a Si dangling bond (backed by three O) near the interface of SiO2 on Si0.75Ge0.25(001) strained to Si (3.6 Å into the amorphous SiO2 from interface 2, total charge 0, reaction: Si• + NH3 → Si-NH2 + H) was studied in HISS + transition-state theory with a kT/h prefactor (remark: one path at one site in one model; the bonds that change differ from those named; more than one step, with one saddle converged; the products have a lower arrangement; not checked against measurements), where its log10 of the zero-point-corrected reverse rate per second (at 125 °C) equals 7.7 and its log10 of the zero-point-corrected reverse rate per second (at 400 °C) equals 10.1.

Within RPBE + transition-state theory with a kT/h prefactor, a regular Si-Ge bond near the interface of SiO2 on Ge(001) (0.2 Å into the amorphous SiO2 from interface 2, total charge 0, reaction: Si-Ge + HF → Si-F + H-Ge) (remark: one path at one site in one model; an end point may not be fully relaxed; not checked against measurements) is found to have a log10 of the zero-point-corrected reverse rate per second (at 125 °C) of -4.8 and a log10 of the zero-point-corrected reverse rate per second (at 400 °C) of 2.7.

Within HSE06 + transition-state theory with a kT/h prefactor, O vacancy near the amorphous La$_{2}$O$_{3}$/amorphous SiO$_{2}$ interface (1.2 Å into the amorphous SiO2 from interface 1, total charge 0, reaction: Si-Si + a free H atom → Si• + H-Si, or a bridge of H) (remark: one path at one site in one model; not checked against measurements) is found to have a log10 of the zero-point-corrected reverse rate per second (at 125 °C) of -0.9 and a log10 of the zero-point-corrected reverse rate per second (at 400 °C) of 5.0.

Within r²SCAN + transition-state theory with a kT/h prefactor, an O vacancy near the interface of HfO2/SiO2 on Si(110) (2.0 Å into the amorphous SiO2 from interface 3, the second interface of SiO2 with HfO2, total charge +1, reaction: H in the O vacancy → the vacancy + H on a nearby anion) (remark: one path at one site in one model; the products have a lower arrangement; not checked against measurements) is found to have a log10 of the zero-point-corrected reverse rate per second (at 125 °C) of 9.8 and a log10 of the zero-point-corrected reverse rate per second (at 400 °C) of 11.3.

a Si dangling bond (backed by two Si and one O) near the interface of Al2O3 on Si(001) (0.6 Å into the Si from interface 1, the upper (001) face of Si against Al2O3, total charge 0, reaction: Si-H + NH3 → Si-NH2 + H2) was studied in HISS + transition-state theory with a kT/h prefactor (remark: one path at one site in one model; the bonds that change differ from those named; the products have a lower arrangement; not checked against measurements), where its log10 of the zero-point-corrected reverse rate per second (at 125 °C) equals 4.6 and its log10 of the zero-point-corrected reverse rate per second (at 400 °C) equals 8.2.

V_O close to the interface of SiO$_{2}$ with unstrained Si$_{0.25}$Ge$_{0.75}$(001) (0.1 Å into the Si0.25Ge0.75 from interface 1, total charge 0, reaction: Si-Si + H2 → Si-H + H-Si) was studied in r²SCAN+rVV10 + transition-state theory with a kT/h prefactor (remark: one path at one site in one model; may include a change elsewhere in the stack; not checked against measurements), where its log10 of the zero-point-corrected reverse rate per second (at 125 °C) equals -11.0 and its log10 of the zero-point-corrected reverse rate per second (at 400 °C) equals -1.0.

a normal Si-Si bond close to the SiO$_{2}$/Si$_{0.5}$Ge$_{0.5}$(001) interface, with the Si$_{0.5}$Ge$_{0.5}$ relaxed (0.7 Å into the Si0.5Ge0.5 from interface 2, total charge +1, reaction: Si-H-Si → Si-Si + H on a nearby anion) was studied in HISS + transition-state theory with a kT/h prefactor (remark: one path at one site in one model; the products have a lower arrangement; not checked against measurements), where its log10 of the zero-point-corrected reverse rate per second (at 125 °C) equals -5.3 and its log10 of the zero-point-corrected reverse rate per second (at 400 °C) equals 2.4.

an In dangling bond (back-bonded to two P and one O) near the Al$_{2}$O$_{3}$/In-terminated InP(001) interface (0.4 Å into the InP from interface 2, the lower cation-terminated (001) face of InP against Al2O3, total charge +1, reaction: In-H + H on an anion → bare In + H2) was studied in HISS + transition-state theory with a kT/h prefactor (remark: one path at one site in one model; the atom ends bonded to another, not bare; not checked against measurements), where its log10 of the zero-point-corrected reverse rate per second (at 125 °C) equals 7.9 and its log10 of the zero-point-corrected reverse rate per second (at 400 °C) equals 10.2.

Within HISS + transition-state theory with a kT/h prefactor, a Si dangling bond (backed by two Si and one Ge) near the interface of HfO2/SiO2 on Si0.5Ge0.5(001) strained to Si (0.6 Å into the Si0.5Ge0.5 from interface 4, the lower (001) face of Si0.5Ge0.5 against SiO2, total charge +1, reaction: Si-H + H on an anion → bare Si + H2) (remark: one path at one site in one model; the same calculation in HSE06 missed its lab check) is found to have a log10 of the zero-point-corrected reverse rate per second (at 125 °C) of 8.6 and a log10 of the zero-point-corrected reverse rate per second (at 400 °C) of 10.6.

Within HISS + transition-state theory with a kT/h prefactor, V_O defect in the interface region of SiO$_{2}$ on Si(001) (0.1 Å into the Si from interface 1, total charge +1, reaction: Si-H-Si → Si-Si + H on a nearby anion) (remark: one path at one site in one model; more than one step, with one saddle converged; the products have a lower arrangement; not checked against measurements) is found to have a log10 of the zero-point-corrected reverse rate per second (at 125 °C) of 4.2 and a log10 of the zero-point-corrected reverse rate per second (at 400 °C) of 8.0.

V_O defect in the interface region of HfO$_{2}$ on Si(001) (1.0 Å into the amorphous HfO2 from interface 2, the lower (001) face of Si against HfO2, total charge 0, reaction: the O vacancy + H2 → 2 H on its cations) was studied in RPBE + transition-state theory with a kT/h prefactor (remark: one path at one site in one model; the H2 is bound to the site; may include a change elsewhere in the stack; not checked against measurements), where its log10 of the zero-point-corrected reverse rate per second (at 125 °C) equals 0.2 and its log10 of the zero-point-corrected reverse rate per second (at 400 °C) equals 5.7.

a near-interface V_N in a pseudomorphic Al$_{0.25}$Ga$_{0.75}$N/GaN(0001) heterostructure (0.9 Å into the GaN from interface 2, the N face, (000-1), of GaN against Al0.25Ga0.75N, total charge +1, reaction: the N vacancy + H2 → 2 H on its cations) was studied in r²SCAN + transition-state theory with a kT/h prefactor (remark: one path at one site in one model; the H2 is bound to the site; not checked against measurements), where its log10 of the zero-point-corrected reverse rate per second (at 125 °C) equals -9.8 and its log10 of the zero-point-corrected reverse rate per second (at 400 °C) equals -0.3.

O vacancy near the amorphous Al$_{2}$O$_{3}$/amorphous SiO$_{2}$ interface (6.1 Å into the amorphous SiO2 from interface 1, total charge 0, reaction: among the atoms of Si-Si + a free H atom, a step that forms Si-H) was studied in r²SCAN+rVV10 + transition-state theory with a kT/h prefactor (remark: one path at one site in one model; a more direct path may be much lower; may include a change elsewhere in the stack; not checked against measurements), where its log10 of the zero-point-corrected reverse rate per second (at 125 °C) equals -27.8 and its log10 of the zero-point-corrected reverse rate per second (at 400 °C) equals -10.9.

Within RPBE + transition-state theory with a kT/h prefactor, V_O defect in the interface region of GeO$_{2}$ on Ge(001) (1.9 Å into the amorphous GeO2 from interface 1, total charge 0, reaction: Ge-Ge + H2O → Ge-OH + H-Ge) (remark: one path at one site in one model; may include a change elsewhere in the stack; the products have a lower arrangement; not checked against measurements) is found to have a log10 of the zero-point-corrected reverse rate per second (at 125 °C) of 0.6 and a log10 of the zero-point-corrected reverse rate per second (at 400 °C) of 5.9.

Within HSE06 + transition-state theory with a kT/h prefactor, an ordinary near-interface As–As bond in Al$_{2}$O$_{3}$/GaAs(001) (As-terminated substrate) (1.5 Å into the GaAs from interface 2, the lower As-terminated (001) face of GaAs against Al2O3, total charge 0, reaction: As-As + H2O → As-OH + H-As) (remark: one path at one site in one model; may include a change elsewhere in the stack; not checked against measurements) is found to have a log10 of the zero-point-corrected reverse rate per second (at 125 °C) of -6.2 and a log10 of the zero-point-corrected reverse rate per second (at 400 °C) of 1.9.

Within HSE06 + transition-state theory with a kT/h prefactor, a near-interface As dangling bond in Al$_{2}$O$_{3}$/In$_{0.5}$Ga$_{0.5}$As(110) with two As-Ga back bonds and one As-In back bond (1.0 Å into the In0.5Ga0.5As from interface 1, the upper (110) face of In0.5Ga0.5As against Al2O3, total charge 0, reaction: among the atoms of As• + HF, a step that breaks As-H and forms As-H) (remark: one path at one site in one model; a more direct path may be much lower; not checked against measurements) is found to have a log10 of the zero-point-corrected reverse rate per second (at 125 °C) of -14.9 and a log10 of the zero-point-corrected reverse rate per second (at 400 °C) of -3.3.

Within HSE06 + transition-state theory with a kT/h prefactor, a near-interface Si dangling bond with three C back-bonds at SiO$_{2}$/4H-SiC(11-20) (0.8 Å into the 4H-SiC from interface 1, total charge 0, reaction: Si-H + H′2 → Si-H′ + HH′) (remark: one path at one site in one model; an end point may not be fully relaxed; the products have a lower arrangement; this method missed its lab check) is found to have a log10 of the zero-point-corrected reverse rate per second (at 125 °C) of -18.7 and a log10 of the zero-point-corrected reverse rate per second (at 400 °C) of -5.6.

Ge_2O≡Ge dangling bond near the Ge(001)/Al$_{2}$O$_{3}$ interface (0.3 Å into the Ge from interface 2, the lower (001) face of Ge against Al2O3, total charge 0, reaction: Ge-H → H in one of that atom's back bonds) was studied in HISS + transition-state theory with a kT/h prefactor (remark: one path at one site in one model; the bonds that change differ from those named; the products have a lower arrangement; not checked against measurements), where its log10 of the zero-point-corrected reverse rate per second (at 125 °C) equals 7.5 and its log10 of the zero-point-corrected reverse rate per second (at 400 °C) equals 9.9.